[TASK] O vacancy near the amorphous Al2O3/β-Ga2O3(-201) interface, 3.1 Å into the amorphous Al2O3 from interface 1 (remark: one site in one model; shallow levels aren't counted; a lower structure may be missing): preferred charge state for Fermi level at VBM (β-Ga2O3) = 2 e, favored defect charge state with the Fermi level at EC of β-Ga2O3 = 0.00 e
[DD-RSH-CAM] InAlP2 (P-4m2), Sb_In defect: 300 K emission peak width (FWHM) for capture of a CBM electron by the +2 charge state = 0.31 eV
[B3LYP-D4/C-PCM with no outer waters] aqueous species Pd(C2H8N2)2²⁺, square planar, singlet, ligand bound by 4 amine N; ligand, in any protonation state: ethylenediamine: bond length r(N-H) at the H bearing the most positive charge = 1.024 Å, zero-point vibrational energy = 612.3 kJ/mol, CN of Pd = 4
[ωB97X-D3(BJ)] gaseous Ta(CH3O)4Cl: μ = 2.04 D